PBEsol predicts that cubic RePb₂InO₆ (Fm3̄m) has a net magnetic moment of 0.20 μB per atom.
PBE gives L12 Ni₃Pt (at p = 2 GPa) (remark: without LO-TO splitting) a highest zone-center phonon frequency of 253 cm⁻¹.
r2SCAN predicts that orthorhombic ordered Nb₁.₅Ta₁.₅Al (Pmm2) (cell parameters taken from Nb₃Mo₃Al₂) has a density of states within about 0.2 eV of the Fermi level of 1.285 states/eV per atom.
r2SCAN predicts that CoPdTe4 (P2/m) (-1.6% biaxial strain in the (001) plane) has a density of states within about 0.2 eV of the Fermi level of 0.337 states/eV per atom.
AM05 gives rhombohedral Pb₃Si₃N₈ (R3) (remark: doubtful: the gap is so narrow that the bands may be inverted) a hole mass (harmonic mean over directions) of 1.355 m_e.
PBE gives tetragonal SnTiSr₂O₆ (I4/m) (under biaxial strain of -1.2% in the (001) plane) an energy relative to the unstrained cell of 3.424 meV/atom and a mean in-plane stress, positive in tension of -3.357 GPa.
SevenNet-0 (machine-learned potential) predicts that CrW3C2N2 (Fmm2) (-1.2% biaxial strain in the (001) plane) has a volume of 10.0 Å³ per atom.
PBEsol predicts that monoclinic ordered Sc₀.₂₅In₀.₂₅Ga₀.₅N (Pm) has a mean electron effective mass of 0.19 electron masses.
PBEsol+D3(BJ)+U gives tetragonal ordered Zn₀.₅Cd₀.₅Te (P4̄m2) (under biaxial strain of +3.6% in the (001) plane) a volume of 30.3 Å³ per atom.
PBEsol predicts that a two-dimensional structure of SnTa₃Se₈ has a density of states within about 0.2 eV of the Fermi level of 0.424 states/eV per atom.
rev-vdW-DF2 predicts that rhombohedral GeSi₂C₂ (R3m) has a lattice constant a of 2.895 Å, a lattice constant c of 52.55 Å, a density of 3.992 g/cm³, a mean distance to the nearest neighbour of 1.960 Å, a shortest distance from Si to its first shell of neighbours of 1.835 Å and a longest distance from Si to its first shell of neighbours of 2.895 Å.
rVV10+U gives tetragonal VWO₄ (P4̄2₁m) a net magnetic moment of 0.17 μB per atom.